Simulation summary

bixbyite In2O3, tin at the indium position paired with magnesium at the indium position (Sn_In–Mg_In), net charge +1, electron spin 1/2, host In sites with 6 bonds to O averaging 2.18 Å and 6 averaging 2.19 Å, symmetry close to C1 / DD-PBE0 on HSE06 geometries / summed spin population Σρ(In): -0.02 electrons / summed spin population Σρ(Mg): -0.01 electrons / summed spin population Σρ(O): 1.03 electrons / summed spin population Σρ(Sn): 0.00 electrons
O-vacancy defect near the interface between HfO2 and GaN(0001), 0.8 Å into the amorphous HfO2 from interface 1, the Ga face, (0001), of GaN against HfO2, total charge +2, reaction: H in the O vacancy + H on a nearby anion → the vacancy + H2 / r²SCAN + transition-state theory with a kT/h prefactor (remark: one path at one site in one model; may include a change elsewhere in the stack; not checked against measurements) / log10(k_reverse [s⁻¹]) at 125 °C, incl. ZPE: 9.7 / log10(k_reverse [s⁻¹]) at 400 °C, incl. ZPE: 11.3
H/Si(100)-(2×1) with H-Si-Si-H dimers, etch step (*Si)2(*SiH)CH + F2(g) → (*Si)(*SiH)CHF + *SiF (F2 breaking the C-Si back bond; C in place of the reacting Si atom), simulation cell of 1.18 nm² / r²SCAN+rVV10 (remark: not checked against measurements) / product energy minus the sum of the isolated reactant energies: -4.95 eV / relative energy of the product at the best site found (separated reactants as zero): -5.20 eV
HfZrO4 (space group Pc), Y on Zr's site, polar orthorhombic phase, Hf and Zr in alternate (001) planes, charge +1, spin 1, about C1 symmetry, nucleus: O with 2 Hf at 2.11 to 2.15 Å, 1 O at 2.34 Å and 1 Y at 2.39 Å, 2.95 Å from the atom with the most spin / DD-PBE0 on HSE06 geometries (remark: a lower, rearranged state exists) / isotropic part of the ¹⁷O hyperfine tensor: -23.4 MHz / uniaxial hyperfine constant b of the oxygen-17 nucleus (A∥ = a + 2b): -46.6 MHz / e²qQ/h for ¹⁷O: -10.0 MHz / Voronoi atomic spin population ρ: 0.596 electrons
α-Ga2O3 (R-3c) with F on 2.08% of the O sites (1.3×10²¹ cm⁻³), periodic array of neutral dopants, at the undoped r2SCAN lattice, no spin-orbit coupling / DFT (r2SCAN) (remark: not checked against measurements) / EF − EC (rigid-band approximation, undoped host at the same electron concentration): 1.280 eV / D(EF) for rigid bands of the pure host at matched electron density: 2e+21 per eV per cm³
the reaction MoF5* → MoF4* + F* on Mo(110) precovered with 10.7 H per nm², 1.12 nm² cell / harmonic transition-state theory on r²SCAN+rVV10//rev-vdW-DF2 (remark: the same calculation in rev-vdW-DF2 missed its lab check on clean surfaces' barriers; an adsorbed state may be short-lived; may be too fast, as any rise to the separated fragments isn't counted) / log10 kf(200 °C) in s⁻¹: 11.1 / log10 kf(300 °C) in s⁻¹: 11.4 / log10 kf(400 °C) in s⁻¹: 11.5
elementary step AlFI* + * → AlF* + I* on Ni2Al3(10-11) with Al termination / RPBE//rev-vdW-DF2 (remark: this method puts whole depositions too far uphill) / reaction energy with each species adsorbed separately: -0.65 eV
ReAl6 (space group Cmcm), Al excess of 0.2 at.% / r²SCAN + dilute-defect thermodynamics (remark: this method missed its lab check on diffusion in compounds) / effective activation energy of Al vacancy diffusion along the c axis at 300 °C (formation + migration): 1.93 eV / Q_eff (Al interstitial, ∥ c, 300 °C), formation plus migration: 1.60 eV
diffusion of the pair of substitutional B and a vacancy on Si sites along the (112)[1-10] symmetric tilt grain boundary in C11b MoSi2 / RPBE (remark: not checked against measurements) / segregation energy relative to the same defect in bulk MoSi2 (negative = favourable): -2.91 eV
gas-phase dissociation Sn(allyl)Cl3 → Sn(allyl)Cl2 + Cl / CCSD(T)//ωB97X-D3(BJ) (remark: not checked against measurements) / bond dissociation energy at 0 K: 3.69 eV
GaP (space group F-43m), Ga primary knock-on atom (PKA), PKA bonded to 4 P, 144-atom supercell, T = 0 K, recoil about 3° off [100] and 53° from the direction to a bonded neighbor, impact parameter 1.8 Å with the P atom 4.2 Å ahead, single trajectory at a PKA energy of 18.8 eV / HSE06 on r²SCAN geometries (remark: not checked against measurements) / total formation energy of the relaxed residual defects: 7.13 eV
thermal ALD of CoSi2 on Co/Si-terminated CoSi2(110) using the pulse sequence Co(acac)3/SiH4/H2, doses: 10 Pa for 2 s then 100 Pa for 10 s then 100 Pa for 10 s, with 5 s purges, acac: acetylacetonate / a mean-field microkinetic model on RPBE//rev-vdW-DF2 (worse than guessing on published processes) (remark: this model missed its lab check; the model has no sink for the precursor's carbon, so any that stays limits growth; saturation is unsure, as dense layers rebuild the surface; no growth of CoSi2; that may be false, as this functional puts deposition too far uphill) / net Co deposition per ALD cycle at 200 °C: 0.00 atoms/nm² / net Si deposition per ALD cycle at 200 °C: 0.00 atoms/nm² / net Co deposition per ALD cycle at 300 °C: 0.00 atoms/nm² / net Si deposition per ALD cycle at 300 °C: 0.00 atoms/nm² / net Co deposition per ALD cycle at 400 °C: 0.00 atoms/nm² / net Si deposition per ALD cycle at 400 °C: 0.00 atoms/nm²
rearranged form of amorphous InGaZnO4 with OH, after adsorbing 5.2 HCl per nm², reaction HCl(g) → HCl(surface, split or whole), 1.16 nm² cell / rev-vdW-DF2//r²SCAN+rVV10 (remark: not checked against measurements; a rebuilt layer, which a real surface needn't reach; one patch of a glass that a learned potential made) / mean reaction energy between zero coverage and this coverage: -1.42 eV / incremental reaction energy, averaged from 3.4 per nm² up to this coverage: -1.26 eV
cubic ZnS (F-43m) containing 1.6×10²¹ cm⁻³ substitutional Br on S sites (6.25% site fraction), periodically repeated neutral dopants, lattice constants fixed at the undoped r2SCAN values, no SOC / TASK on r²SCAN geometries (remark: the same calculation in HSE06 missed its lab check; the mass is rough, as the band is strongly mixed; the sampled k-points may miss some valleys) / electron conductivity effective mass: 0.424 m_e / intraband plasma frequency: 2.28 eV
SnCl2···PH3 precursor complex on the gas-phase protolysis pathway to Sn(PH2)Cl + HCl, spin multiplicity 1 / ωB97X-D3(BJ) / molar entropy at 298 K and 1 bar referenced to the isolated reactants: -134.6 J/(mol K) / Hirshfeld charge of the first reactant fragment: -0.25 e
amorphous In-Ga-Zn oxide (In:Ga:Zn = 1:3:6), O atom (bonded to 1 Ga and 2 Zn; 2.77 Å from the defect) at an O vacancy holding one H (charge +1; as H on metal; the missing O was bonded to 1 Ga and 3 Zn; nearest metals Ga at 1.8 Å, Zn at 2.0 Å, Zn at 2.3 Å, Zn at 2.8 Å and Ga at 3.4 Å) / DFT (r2SCAN) (remark: such values missed their lab check; a learned potential made the glass) / ¹⁷O quadrupolar coupling constant C_Q: 4.25 MHz / EFG tensor asymmetry: 0.50
reaction Rh(acac)(cod)* → Rh(CH3C(O)CHC(CH2)O)(cod)* + H* on Rh(211) precovered with 7.3 CO per nm², 1.78 nm² cell, acac: acetylacetonate, cod: 1,5-cyclooctadiene / rev-vdW-DF2 (remark: this method missed its lab check on clean surfaces' barriers; the barrier may be too high, as the path starts above the reactants' lowest state) / reaction barrier measured from the adsorbed reactant: 0.75 eV / transition-state energy relative to the gas-phase reactant: -1.28 eV / change in apparent activation energy relative to the clean surface, both measured from the gas phase: 1.83 eV
amorphous In-Ga-O with In:Ga = 3:1, O atom (neighbours Ga at 1.88 Å (which has 4 O), In at 2.09 Å (5 O), In at 2.15 Å (5 O); 2.45 Å from the defect) at an O vacancy holding one H (charge +1; as H on metal; the missing O was bonded to 3 In and 1 Ga; nearest metals Ga at 1.8 Å, In at 2.2 Å, In at 2.3 Å, In at 2.8 Å and Ga at 3.4 Å) / r²SCAN ΔSCF (remark: not checked against measurements; a learned potential made the glass; without the cell's charged background, about 0.2 eV higher per unit of positive charge) / O 1s core-level shift (CLS) from the mean O binding energy in the pristine film: 0.57 eV
gaseous Si(CF3)2, name: bis(trifluoromethyl)silicon / binary-encounter-Bethe (BEB) theory on Hartree-Fock orbitals with an ωB97M-V threshold (remark: this method missed its lab check) / maximum total EI cross section: 10.8 Å²
clean W(110) surface, surface W atom (bonded to H and 10 W, and to C of the adsorbate; level with the adsorbate-free surface's top heavy atom) beside intact adsorbed Pt(MeCp)Me3, adsorbed at a surface density of 0.88 × 10¹⁴ per cm² / r²SCAN+rVV10 (remark: partly dissociated, with a bond stretched by over 18%; at best metastable, as a reacted form is lower) / bonded W–H distance: 2.23 Å / W-W bond length (min): 2.67 Å / longest W–W bond length: 3.18 Å / surface–adsorbate W–C bond length: 2.36 Å
amorphous In-Ga-O with In:Ga = 1:5, In atom (with a share of the trapped electrons; neighbours O at 2.07, 2.18, 2.23 and 2.50 Å; nearest metal Ga at 2.60 Å; 3.67 Å from the defect) at interstitial H (charge -1; as a hydroxyl; nearest metals Ga at 2.6 Å, In at 2.7 Å, Ga at 2.8 Å, Ga at 2.9 Å and Ga at 3.2 Å) / DFT (r2SCAN) (remark: a learned potential made the glass; metals trap two of the electrons, and in HSE06 such forms are almost never as stable as charge +1; includes a lasting rearrangement of the glass) / change in atomic-sphere s occupancy Δns (same atom, with the defect minus without): 0.16
Ni2Si (space group Pnma), aluminum diffusion by exchange with a vacancy, substitutional on the Ni site, paired with a Ni vacancy, b < a < c setting / RPBE on r²SCAN geometries (remark: not checked against measurements) / Eb(solute–vacancy), with Eb > 0 for attraction: 0.18 eV
amorphous SiO2 between TiN(001) electrodes with 1.7 more O per nm², N vacancy (in the electrode's outer plane; nearest its centre are Ti at 2.2 Å, Ti at 2.3 Å and Ti at 2.3 Å) in a stack / PBEsol on r²SCAN geometries (remark: atoms' shifts narrowly missed their lab check; one small model of the interface) / initial-state O 1s binding energy shift due to the defect, for a single atom 3.0 Å from the defect centre: 0.02 eV / initial-state O 1s binding energy shift due to the defect, for a single atom 3.2 Å from the defect centre: 0.01 eV / defect-induced Ti 2p BE shift without final-state effects (mean of 2 atoms 3.6 Å from the defect center): 0.04 eV
amorphous Ga-Zn-O with Ga:Zn = 1:1, O atom (neighbours Ga at 1.88 Å (which has 4 O), Zn at 1.95 Å (4 O), Zn at 2.08 Å (4 O), Zn at 2.14 Å (4 O); 2.4 Å from the defect) at interstitial H (charge -1; as H on metal; nearest metals Zn at 1.6 Å, Zn at 1.8 Å, Ga at 3.1 Å, Ga at 3.1 Å and Zn at 3.3 Å) / HSE06 on r²SCAN geometries (remark: such values missed their lab check; a learned potential made the glass; usually not the lowest form at this charge) / ¹⁷O quadrupolar coupling constant C_Q: 3.65 MHz / EFG tensor asymmetry: 0.56